r²SCAN run on tetragonal Ga2PtRh (P4/mmm) finished: mean atomic volume = 14.2 A^3/atom
r²SCAN run on monoclinic SnGa2Ag2 (C2/m) finished: mean atomic volume = 19.5 A^3/atom
r²SCAN run on monoclinic Rh2Ru2Ni (C2/c) finished: mean atomic volume = 13.1 A^3/atom
r²SCAN run on Ba4NpTa3O12 (Im-3m) finished: mean atomic volume = 14.6 A^3/atom